Computed values

When the reaction Ru(PhEt)(Et-chd·H)* + H2 → Ru(Et-chd·H)(H2)* + PhEt (with further changes of bonds) on β-Si3N4(0001) with 6.0 OH and 6.0 NH per nm², carrying the product of O-H* + Ru(PhEt)(Et-chd) → O-Ru(PhEt)(Et-chd·H)* (1.50 nm² cell, gas at 10 Pa) is calculated with transition-state theory on r2SCAN+rVV10 (remark: not checked against measurements; a lower path may exist; from a constrained structure, not a true saddle; the ligand could probably leave far faster unaided; the slab has a lower form; with estimated vibrations), the log₁₀ of the Arrhenius prefactor for the surface reaction starting from the adsorbed state, in s⁻¹, at 250 °C is 10.7 and the log10 k_fwd (k_fwd in s⁻¹, adsorbed reactant) at 250 °C is 0.1. When the reaction [C2H5S]* + Ru(EtCp)2 → EtCp* + [C2H5S]Ru(EtCp) (Ru(EtCp)2 = bis(ethylcyclopentadienyl)ruthenium) at a full inhibitor layer of diethyl disulfide (bound by Et2S2 → 2 C2H5S*; 2.8 per nm²) on clean TiN(100) (1.78 nm² cell, gas at 10 Pa) is calculated with transition-state theory on r2SCAN+rVV10 (remark: not checked against measurements; from a constrained structure, not a true saddle; its electronic state is in doubt; with estimated vibrations), the log₁₀ of the Arrhenius prefactor for the surface reaction starting from the adsorbed state, in s⁻¹, at 250 °C is 13.5 and the log10 k_fwd (k_fwd in s⁻¹, adsorbed reactant) at 250 °C is -36.2. When the reaction MoCl5 → MoCl5* (between the inhibitors) at a full inhibitor layer of butanethiol (bound by BuSH → C4H9S* + ½ H2; 5.6 per nm²), less one molecule per cell, on bare Cu(110) surface (1.08 nm² cell, gas at 10 Pa) is calculated with transition-state theory on r2SCAN+rVV10 (remark: not checked against measurements; from a constrained structure, not a true saddle; the adsorbed precursor is ionized, so this holds only at about one per cell; the inhibitors move aside, over an unknown barrier; the top may be a constrained point on the way into the layer; with estimated vibrations), the log₁₀ of the Arrhenius prefactor for the surface reaction starting from the adsorbed state, in s⁻¹, at 400 °C is 12.2 and the log10 k_fwd (k_fwd in s⁻¹, adsorbed reactant) at 400 °C is 9.5. We ran transition-state theory on r2SCAN+rVV10 on the reaction Zr(NMe2)4 → Zr(NMe2)3* + NMe2* (Zr(NMe2)4 = tetrakis(dimethylamido)zirconium) at a full inhibitor layer of butanethiol (bound by BuSH → C4H9S* + ½ H2; 6.1 per nm²), less one molecule per cell, on bare W(110) surface (1.48 nm² cell, gas at 10 Pa) (remark: not checked against measurements; a surface atom is drawn up, over an unknown barrier; from a constrained structure, not a true saddle; the reference layer relaxed to a lower form; with estimated vibrations) and found that its log₁₀ of the Arrhenius prefactor for the surface reaction starting from the adsorbed state, in s⁻¹, at 250 °C is 8.4 and its log10 k_fwd (k_fwd in s⁻¹, adsorbed reactant) at 250 °C is -43.5. We ran transition-state theory on r2SCAN+rVV10 on the reaction MoO2Br* + H2 → MoHOBr(OH)* on disordered RuO2 layer on Ru(0001), with 3.8 OH per nm² (a model of ruthenium's native oxide), carrying the product of O-H* + MoO2Br2 → O-MoO2Br* + HBr (1.57 nm² cell, gas at 10 Pa) (remark: not checked against measurements; one patch of a glass that a learned potential made; with estimated vibrations) and found that its log₁₀ of the Arrhenius prefactor for the surface reaction starting from the adsorbed state, in s⁻¹, at 250 °C is 10.2 and its log10 k_fwd (k_fwd in s⁻¹, adsorbed reactant) at 250 °C is -1.3. We ran transition-state theory on r2SCAN+rVV10 on the reaction O-H* + Hf(NMe2)4 → O-Hf(NMe2)3* + HNMe2 (Hf(NMe2)4 = tetrakis(dimethylamido)hafnium) at a full inhibitor layer of dichlorodimethylsilane (bound by SiMe2Cl2 + H* → SiC2H6Cl* + HCl; 3.3 per nm²) on amorphous HfO2 with 6.7 OH per nm² (1.19 nm² cell, gas at 10 Pa) (remark: not checked against measurements; one patch of a glass that a learned potential made; with estimated vibrations) and found that its log₁₀ of the Arrhenius prefactor for the surface reaction starting from the adsorbed state, in s⁻¹, at 250 °C is 9.9 and its log10 k_fwd (k_fwd in s⁻¹, adsorbed reactant) at 250 °C is -14.4. We ran transition-state theory on r2SCAN+rVV10 on the reaction CoCp(CO)2 → Co(CO)2* + C5H5* (CoCp(CO)2 = dicarbonyl(cyclopentadienyl)cobalt) at a full inhibitor layer of acetylacetone (enol) (bound by Hacac → C5H7O2* + ½ H2; 2.7 per nm²) on bare Co(0001) surface (1.47 nm² cell, gas at 10 Pa) (remark: not checked against measurements; a higher saddle may lie on the way; an unconfirmed saddle; the inhibitors move aside, over an unknown barrier; with estimated vibrations) and found that its log₁₀ of the Arrhenius prefactor for the surface reaction starting from the adsorbed state, in s⁻¹, at 250 °C is 11.6 and its log10 k_fwd (k_fwd in s⁻¹, adsorbed reactant) at 250 °C is -12.8. We ran transition-state theory on r2SCAN+rVV10 on the reaction [C6H15O3Si]* + HfCp2Me2 → Me* + [C6H15O3Si]Hf(C5H5)2Me* (HfCp2Me2 = bis(cyclopentadienyl)dimethylhafnium) at a full inhibitor layer of trimethoxy(propyl)silane (bound by Si(nPr)(OMe)3 → SiC6H15O3* + ½ H2; 1.9 per nm²) on bare Ru(0001) surface (1.57 nm² cell, gas at 10 Pa) (remark: not checked against measurements; an unconfirmed saddle; with estimated vibrations) and found that its log₁₀ of the Arrhenius prefactor for the surface reaction starting from the adsorbed state, in s⁻¹, at 250 °C is 10.6 and its log10 k_fwd (k_fwd in s⁻¹, adsorbed reactant) at 250 °C is 0.3. When the reaction MoO2Br* + H2 → MoHOBr(OH)* on amorphous Al2O3 with 7.2 OH/nm², functionalized by O-H* + MoO2Br2 → O-MoO2Br* + HBr (1.11 nm² cell, gas at 10 Pa) is calculated with transition-state theory on r2SCAN+rVV10 (remark: not checked against measurements; one patch of a glass that a learned potential made; the slab has a lower form; with estimated vibrations), the log₁₀ of the Arrhenius prefactor for the surface reaction starting from the adsorbed state, in s⁻¹, at 250 °C is 11.0 and the log10 k_fwd (k_fwd in s⁻¹, adsorbed reactant) at 250 °C is -5.2. When the reaction O-H* + HfCl4 → O-HfCl3* + HCl at a full inhibitor layer of butanethiol (bound by BuSH + OH* → C4H9S* + H2O; 5.7 per nm²), less one molecule per cell, on native cobalt oxide, modelled as wurtzite CoO(0001) with 5.7 bridging OH/nm² (1.40 nm² cell, gas at 10 Pa) is calculated with transition-state theory on r2SCAN+rVV10 (remark: not checked against measurements; from a constrained structure, not a true saddle; the top may be a constrained point on the way into the layer; with estimated vibrations), the log₁₀ of the Arrhenius prefactor for the surface reaction starting from the adsorbed state, in s⁻¹, at 250 °C is 13.5 and the log10 k_fwd (k_fwd in s⁻¹, adsorbed reactant) at 250 °C is 1.3. When the reaction MoCl5 → MoCl4* + Cl* at a full inhibitor layer of butylphosphonic acid (bound by BuPO3H2 + OH* → PC4H10O3* + H2O; 4.7 per nm²) on amorphous Ta2O5 with 4.7×10¹⁴ OH/cm² (1.27 nm² cell, gas at 10 Pa) is calculated with transition-state theory on r2SCAN+rVV10 (remark: not checked against measurements; from a constrained structure, not a true saddle; one patch of a glass that a learned potential made; the slab has a lower form; with estimated vibrations), the log₁₀ of the Arrhenius prefactor for the surface reaction starting from the adsorbed state, in s⁻¹, at 400 °C is 12.4. We ran transition-state theory on r2SCAN+rVV10 on the reaction O-[C3H9Si]* + Si(NCO)4 → O-Si(NCO)3* + [C3H9Si]NCO at a full inhibitor layer of (dimethylamino)trimethylsilane (bound by SiMe3(NMe2) + H* → SiC3H9* + C2H7N; 0.7 per nm²) on methylated amorphous SiO2 (a model of SiOCH), with 2.8 Si-CH3 and 1.4 OH per nm² (1.45 nm² cell, gas at 10 Pa) (remark: not checked against measurements; one patch of a glass that a learned potential made; the slab may have a lower form; with estimated vibrations) and found that its log₁₀ of the Arrhenius prefactor for the surface reaction starting from the adsorbed state, in s⁻¹, at 250 °C is 11.0 and its log10 k_fwd (k_fwd in s⁻¹, adsorbed reactant) at 250 °C is -11.0.